{"compound": "diamond cubic Si", "system": "C–vacancy pair (CSi–VSi), most favourable atomic arrangement for each defect charge", "method": "DFT-r2SCAN", "relaxation volume ΔV_rel of the -1 charge state, Fermi energy at the valence band edge [Å3]": -31.4, "relaxation volume ΔV_rel of the -1 charge state, Fermi energy at the conduction band edge [Å3]": -28.6, "lowest (most negative or least positive) strain derivative of the formation energy among defect orientations, (001) biaxial tension, charge state -1, Fermi level at the valence band maximum [meV/%]": 193, "biaxial strain coefficient of the defect formation energy ((001) plane, tensile positive), highest value over all orientations, charge state -1, Fermi energy at the valence-band edge [meV/%]": 336, "strain derivative of the defect formation energy for uniaxial stress along [110] (tensile strain positive), charge state -1, E_F at the VBM, minimum over defect orientations [meV/%]": 24, "formation energy change per unit tensile strain under [110] uniaxial stress, highest value over orientations, q = -1, E_F at the valence band maximum [meV/%]": 291}
{"compound": "SiH4 adsorbed on Si-terminated Mo5Si3(110)", "method": "detailed balance with unit sticking on optB88-vdW//rev-vdW-DF2", "remark": "the same calculation in rev-vdW-DF2 missed its lab check on binding energies; some starts fell apart, so it may be short-lived", "log10(k_des/s⁻¹) at 200 °C": 5.6, "log10(k_des/s⁻¹) at 300 °C": 7.3, "log10(k_des/s⁻¹) at 400 °C": 8.5}
{"compound": "LaNi5P3", "space_group": "Cmcm", "system": "structure optimized with r2SCAN, axes chosen so that b > c > a", "method": "PBEsol + Boltzmann transport with a constant relaxation time", "remark": "the same calculation in r2SCAN missed its lab check on Hall coefficients for a constant mean free path", "normal Hall coefficient at 295 K (low field along a, negative for n-type conduction) [×10⁻¹⁰ m³/C]": 3.34, "low-field ordinary Hall constant at 295 K for a field applied along the b direction (positive if hole-like) [×10⁻¹⁰ m³/C]": 0.118, "normal Hall coefficient at 295 K in a weak magnetic field parallel to c (negative for n-type conduction) [×10⁻¹⁰ m³/C]": 3.80, "orientation-averaged normal Hall coefficient at 295 K (low field, negative for n-type conduction) [×10⁻¹⁰ m³/C]": 2.42}
{"compound": "non-crystalline In–Ga–Zn oxide with [In]:[Ga]:[Zn] = 5:1:3", "system": "O atom (bonded to 1 In, 1 Ga and 1 Zn; 3.21 Å from the defect) at an O vacancy (charge 0; the missing O was bonded to 2 In, 1 Ga and 1 Zn; nearest metals Ga at 1.8 Å, In at 2.1 Å, In at 2.1 Å, Zn at 2.5 Å and Ga at 3.5 Å)", "method": "DFT-r2SCAN", "remark": "such values missed their lab check; a learned potential made the glass", "¹⁷O quadrupole coupling C_Q (eQV_zz/h) [MHz]": 5.14, "asymmetry parameter η of the electric field gradient tensor": 0.16}
{"compound": "low-density amorphous structure of InGaZnO4 at 5.24 grams per cubic centimetre", "system": "Ga atom (bonded to 4 O at 1.81 to 1.89 Å) (the higher in coupling of 2 such), pristine structure from quench run 2", "method": "HSE06 on r²SCAN geometries", "remark": "such values missed their lab check; a learned potential made the glass", "C_Q(⁷¹Ga) [MHz]": 16.2}
{"compound": "atomic Cl adsorbed on GaN(10-10), with one F on each top Ga and one H on each top N", "system": "coverage of 1.01 × 10¹⁴ cm⁻²", "method": "r²SCAN+rVV10", "shortest hydrogen bond donated by surface N-H groups, H···Cl distance [angstrom]": 2.52}
{"compound": "amorphous Ga-Zn oxide (Ga:Zn = 1:1)", "system": "Zn atom (bonded to 4 O; 3.50 Å from the defect) at interstitial H (charge -1; as a hydroxyl; nearest metals Zn at 2.5 Å, Ga at 2.6 Å, Zn at 2.6 Å, Zn at 2.6 Å and Zn at 2.6 Å)", "method": "DFT-r2SCAN", "remark": "such values missed their lab check; a learned potential made the glass; it may ionize in a larger cell; metals trap two of the electrons, and in HSE06 such forms are almost never as stable as charge +1; includes a lasting rearrangement of the glass", "⁶⁷Zn quadrupole coupling C_Q (eQV_zz/h) [MHz]": -24.9, "asymmetry parameter η of the electric field gradient tensor": 0.70}
{"compound": "substoichiometric polar Pca2_1 HfO2 with uncompensated oxygen vacancies occupying 6.25% of the O sublattice", "system": "unstrained Hf32O60 supercell", "method": "r²SCAN+rVV10", "remark": "not checked against measurements", "a-axis lattice parameter [angstrom]": 5.234, "b-axis lattice parameter [angstrom]": 5.011, "unit-cell edge c [angstrom]": 5.002}
{"compound": "clean cobalt (0001) surface", "system": "reaction [C2H5O]* + Hf(NMe2)4 → NMe2* + [C2H5O]Hf(NMe2)3 (Hf(NMe2)4 = tetrakis(dimethylamido)hafnium) at a full inhibitor layer of ethanol (bound by EtOH → C2H5O* + ½ H2; 5.4 per nm²), 1.47 nm² surface unit cell, gas-phase pressure of 10 Pa", "method": "transition-state theory on optB88-vdW//r²SCAN+rVV10", "remark": "not checked against measurements; an unconfirmed saddle; with estimated vibrations", "log10(k/s⁻¹) from the adsorbed state at 250 °C": -11.8}
{"compound": "gas-phase reaction BMe2Br → BMe2 + Br", "method": "ωB97M(2)//PBE0-D3(BJ)", "remark": "not checked against measurements", "bond dissociation enthalpy at 298 K [kJ mol⁻¹]": 446.9}
{"compound": "gaseous BCl3", "system": "name: boron trichloride", "method": "r²SCAN-D4//ωB97X-D3(BJ)", "remark": "this method's mean absolute error is over its lab check's limit", "vertical ionisation energy (VIE) [eV]": 11.04}
{"compound": "a-Si3N4 with 4.3 NH2/nm² and 4.3 NH/nm²", "system": "reaction NH2* + aniline → NHPh* + NH3, 1.16 nm² surface unit cell, gas-phase pressure of 10 Pa", "method": "transition-state theory on rev-vdW-DF2//r²SCAN+rVV10", "remark": "not checked against measurements; its edge-sharing tetrahedra may be unusually reactive; one patch of a glass that a learned potential made; the slab has a lower form; with estimated vibrations", "Arrhenius activation energy for desorption of the gaseous product at 250 °C [eV]": 0.46, "log10 k_des (k_des in s⁻¹) for the gaseous product at 250 °C": 12.0}